First-principles data

Within PBEsol (partly with r2SCAN force constants) + T-matrix and Boltzmann transport, interstitial phosphorus (P_i) in cubic boron arsenide (charge +1, no free-carrier scattering, 1e20 defects/cm³, 300 K, relaxation-time approximation) (remark: the same calculation in r2SCAN missed its lab check on dopants that give free carriers; from a small supercell, whose images affect the defect strongly) is found to have an upper cutoff frequency for 50% of the cumulative phonon thermal conductivity of 4.3 THz and a MFP below which phonons contribute 50% of the lattice thermal conductivity of 92 nm.
Within rev-vdW-DF2, an ordered monolayer of the alkyne C20H38 (C-H* + R-C≡CH → C-CH=CHR*, R = octadecyl) on fully H-terminated diamond (111), i.e. one H atop each top-layer C (4.56 molecules per nm², 1 per cell) (remark: this kind of calculation missed its lab check) is found to have a molecular layer thickness, taken as the vertical distance from the uncoated surface's top atom to the layer's top atom, H not counted of 20.6 angstrom.
Within PBEsol, the band of the Ga-O stretch of O bonded to Ga and Mo (mixed with the Mo-O stretch of O bonded to Ga and Mo; the higher in wavenumber of 2 such; one mode per cell) at the reacting site after the step O-H* + O-MoO2Cl* → (O)2MoO2* + HCl (earlier: MoO2Cl2 binds at O-H and loses Cl as HCl) on amorphous InGaZnO4 with 6.9 OH per nm² (1.2 nm² cell) (remark: not checked against measurements; one small patch, and a learned potential made the glass; the product may have lower forms; rough, from few k-points) is found to have an IR intensity per cell summed over both in-plane directions of 12 km/mol.
Within RPBE//rev-vdW-DF2, the reaction O3* → O2* + O* on Ir(111) precovered with 1.2 (EtCp) per nm² (1.61 nm² cell) (remark: an adsorbed state may be short-lived; it may split as it lands; no saddle, as the path falls straight to the products) is found to have an energy of the highest point on the proposed path relative to the adsorbed reactant of 0.07 eV.
Within RPBE on r2SCAN geometries, vacancy-mediated migration of gallium in NbN (niobium nitride) [P-6m2, no. 187] (on N's site, paired with a vacancy of N, rich limits set by the pure elements or spontaneous vacancies, ignoring other compounds) (remark: the same calculation in r2SCAN missed its lab check; diffusion in real samples may be far faster) is found to have a Q with thermal equilibrium vacancies (Nb-rich limit) of 4.38 eV and a Q with thermal equilibrium vacancies (N-rich limit) of 6.29 eV.
the transition state for N diffusion into Al/Rh-terminated RhAl(110) (the most weakly bound atom of an adsorbed layer of 5.3 N atoms/nm² (4 per cell), with the others left on the surface, between its most stable site up to 2.15 Å deep and that 2.15 to 4.3 Å deep) was studied in rev-vdW-DF2 (remark: rough, as the saddle is mainly a motion of other atoms), where its lower of the two N vibrational frequencies perpendicular to the path (host atoms fixed) equals 466 1/cm and its higher of the two N vibrational frequencies perpendicular to the path (host atoms fixed) equals 781 1/cm.
the reaction Si2H6* → 2 SiH3* on Si-terminated NiSi2(111) precovered with 1.7 PF3 per nm² (1.15 nm² cell) was studied in RPBE//rev-vdW-DF2 (remark: an adsorbed state may be short-lived; only an estimate, as no saddle converged), where its reverse activation energy relative to the separately adsorbed products equals 2.10 eV.
adsorbed SiH2I2 on θ-phase TaN(0001) with every next-layer N site taken by NH (coverage 1.12 per nm², intact) was studied in r2SCAN+rVV10 (remark: not checked against measurements; an idealized termination; at best metastable, as a reacted form is lower in r2SCAN+rVV10), where its adsorption energy, defined as E(adsorbate/surface) − E(surface) − E(free adsorbate) equals -0.49 eV.
P(CH3)3(ads) → P(CH3)2(ads) + CH3(ads) on Al/Cu-terminated θ CuAl2(101) was studied in harmonic transition-state theory on r2SCAN+rVV10//rev-vdW-DF2 (remark: the same calculation in rev-vdW-DF2 missed its lab check on barriers), where its log10 of the forward rate constant in s⁻¹ at 200 °C equals -7.0, its log10 of the forward rate constant in s⁻¹ at 300 °C equals -3.6, its log10 of the forward rate constant in s⁻¹ at 400 °C equals -1.1, its log10 of the reverse rate coefficient in s⁻¹ per surface site at 300 °C, for unit coverages of the reacting species equals -6.3 and its log10 of the reactive sticking coefficient at 300 °C equals -7.8.
Within r2SCAN on r2SCAN+rVV10 geometries, the adsorbed product of the step O-Sn(NMe2)3* + H2O → O-Sn(NMe2)2(OH)* + HNMe2 (earlier: Sn(NMe2)4 binds at O-H and loses NMe2 as HNMe2) on hydroxylated β-Ga2O3(010) surface with 5.8 terminal and 5.8 bridging OH groups per nm² (coverage 0.73 per nm²) (remark: the product may have lower forms) is found to have a vacuum-level shift upon adsorption (vs. the adsorbate-free surface) of -0.45 eV.
gaseous ClNO2 (name: nitryl chloride) was studied in binary-encounter-Bethe (BEB) theory on G0W0 levels//ωB97X-D3(BJ) (remark: not checked against measurements), where its total cross section for ionization by electron impact at 15 eV equals 0.539 Å², its total cross section for ionization by electron impact at 20 eV equals 1.89 Å², its total cross section for ionization by electron impact at 30 eV equals 4.26 Å², its total cross section for ionization by electron impact at 50 eV equals 6.60 Å², its total cross section for ionization by electron impact at 70 eV equals 7.36 Å² and its total cross section for ionization by electron impact at 100 eV equals 7.49 Å².
Within DD-RSH-CAM, interstitial arsenic (As_i) in ZnTe (zinc telluride) (remark: a lower state may be missing; a charge may not be stable; a further charge may be stable; this method missed its lab check) is found to have a most positive stable charge state of 3 e.
Within r2SCAN+rVV10, the etch step (*N)2SnF2 + HF(g) + H2O(g) → (*N)SnF3···*NH + H2O(g) (HF adding across the Sn-N back bond, with H2O as the proton's relay; once the site has reacted with 1 HF; Sn in place of the reacting Si atom; the site also has a dative bond to *NH2) on β-Si3N4(0001) with 6.0 × 10¹⁴ NH2/cm² and 6.0 × 10¹⁴ NH/cm² (1.50 nm² cell) (remark: not checked against measurements; a proton is already shared or passed in the adsorbed state) is found to have a ΔE_ads of the co-adsorbed reactant pair (negative if favorable) of -1.54 eV.
A rhodium atom occupying a magnesium lattice site (RhMg) in MgO (magnesium oxide) (charge +1) was studied in r2SCAN (remark: such values missed their lab check, which had only other elements; the frozen core may make Mg's shifts 10 to 20% too large), where its initial-state Mg 2p core-level binding-energy shift relative to the perfect crystal, averaged over 9 atoms 3.0 Å from the defect center equals 0.43 eV and its initial-state Mg 2p core-level binding-energy shift relative to the perfect crystal, averaged over 2 atoms 4.2 Å from the defect center equals 0.44 eV.
Within r2SCAN-D4//ωB97X-D3(BJ), the gas-phase abstraction Cu(iPr-amd) + NH2 → Cu(CH3CH(CH3)NC(CH3)NC(CH3)CH3) + NH3 (iPr-amd: N,N'-diisopropylacetamidinate) (remark: the same calculation in ωB97M-V missed its lab check on transition metals' reaction enthalpies) is found to have an enthalpy change of the reaction at 298 K of -138.5 kJ mol⁻¹.
a threefold-coordinated Ga atom with one dangling bond and three N neighbours, near the interface between SiO2 and the polar faces of Al0.25Ga0.75N (0.6 Å into the Al0.25Ga0.75N from interface 1, the metal face, (0001), of Al0.25Ga0.75N against SiO2, total charge 0, reaction: among the atoms of Ga-H + HF, a step that breaks Ga-H and F-H and forms Al-F and H-H) was studied in r2SCAN (remark: one path at one site in one model; an end point may not be fully relaxed; the path dips below its start; not checked against measurements), where its reactant-state energy measured from the neutral passivated site and a gas-phase HF molecule at infinite separation equals -0.69 eV.
Within HSE06 on r2SCAN+rVV10 geometries, a substrate-free HfO2 film 6 cation layers thick, cut parallel to the (100) plane of the non-polar Pbcn crystal (indexed on a 4.9 × 5.7 × 5.2 Å cell, with 1 × (O replaced by NH) on each face per 30 Å² cell) (remark: not checked against measurements; it may have no barrier to the lower form; only metastable) is found to have a surface energy per unit area (mean of both faces, relative to the crystal and free NH3 and H2O at 0 K) of 2.64 J m⁻², a formation energy relative to bulk monoclinic P21/c and gas-phase NH3 and H2O at 0 K of 880.5 meV per cation and an energy per O-to-NH exchange on the clean film by reaction with NH3 and loss of H2O (products minus reactants) of 1.292 eV.
Within r2SCAN, a Zn atom (bonded to 4 O; 3.39 Å from the defect) at an O vacancy holding one H (charge -1; as H on metal; the missing O was bonded to 2 In and 2 Zn; nearest metals Zn at 1.9 Å, In at 1.9 Å, Zn at 2.1 Å, In at 2.4 Å and Zn at 2.7 Å) in amorphous In-Zn oxide (In:Zn = 1:3) (remark: such values missed their lab check; a learned potential made the glass; it may ionize in a larger cell; metals trap two of the electrons, and in HSE06 such forms are almost never as stable as charge +1) is found to have a ⁶⁷Zn NQCC (C_Q) of 20.6 MHz and a quadrupole asymmetry parameter η of 0.44.
a substrate-free ultrathin film of anatase-type TiO2 (parent space group I41/amd, (101) orientation, 6 cation layers) (2×1 cell, bare, doped with 1 Be for Ti and 1 O vacancy per 39 Å² cell, dopants in the middle layers) was studied in PBEsol on r2SCAN+rVV10 geometries (remark: not checked against measurements), where its solution energy (taking up wurtzite BeO and giving off rutile TiO2) equals 2.170 eV per Be and its vacuum-level step change abs(ΔE_vac(doped) − ΔE_vac(undoped)) equals 0.18 eV.
An O atom (bonded to 1 Ga and 3 Zn; 3.90 Å from the defect) at interstitial H (charge -1; as a hydroxyl; nearest metals Ga at 2.2 Å, Ga at 2.2 Å, Zn at 2.4 Å, Ga at 2.9 Å and Ga at 3.1 Å) in a-GaZnO (Ga:Zn = 2:1) was studied in r2SCAN (remark: such values missed their lab check; a learned potential made the glass; metals trap two of the electrons), where its ¹⁷O quadrupole coupling constant (C_Q) equals -1.54 MHz and its quadrupole asymmetry parameter η equals 0.36.
Within PBEsol ΔSCF on r2SCAN geometries, a zirconium atom occupying an yttrium lattice site (ZrY) in C-type yttria (charge -1, on the Y site with 6 O at 2.25 to 2.33 Å, atom: Y with 6 O at 2.24 to 2.45 Å, 3.5 Å from the defect) (remark: such values missed their lab check, which had only other elements) is found to have an Y 3d BE shift referenced to the same crystallographic site in the pristine host of -0.91 eV and an Y 3d core-level binding energy shift relative to the average over Y sites in the perfect crystal of -0.93 eV.
An O atom (bonded to 3 In at 2.04 to 2.09 Å) in amorphous In-Zn oxide (In:Zn = 5:1) (defect-free, quenched sample 5) was studied in r2SCAN (remark: such values missed their lab check; a learned potential made the glass), where its ¹⁷O quadrupole coupling constant (C_Q) equals 5.16 MHz and its quadrupole asymmetry parameter η equals 0.17.
Within r2SCAN, an O atom (bonded to 2 In and 2 Zn; 3.77 Å from the defect) at an O vacancy holding two H (charge +2; as one H on metal and a hydroxyl; the missing O was bonded to 3 In and 1 Zn; nearest metals In at 2.1 Å, In at 2.1 Å, In at 2.6 Å, Zn at 2.9 Å and In at 3.2 Å) in amorphous In-Zn oxide (In:Zn = 2:1) (remark: such values missed their lab check; a learned potential made the glass) is found to have a ¹⁷O quadrupole coupling constant (C_Q) of 1.40 MHz and a quadrupole asymmetry parameter η of 0.61.
Within HISS, an antimony atom occupying a hafnium lattice site (SbHf) in HfZrO4 (HZO) [Pc, no. 7] (net spin 1 μB at charge -2 and 0 μB at charge -3, in a metastable form at charge -2) (remark: one charge is never the lowest (negative U); the same atoms are lower as another defect; this method missed its lab check) is found to have a triple acceptor level (2−/3−) above E_v of 5.11 eV and a triple acceptor level (2−/3−) below E_c of 1.39 eV.